{"compound": "rock-salt rubidium iodide", "space_group": "#225", "method": "BEEF-vdW", "bulk modulus B0 [GPa]": 10, "expt.": "bulk modulus 10.6 GPa (300 K)"}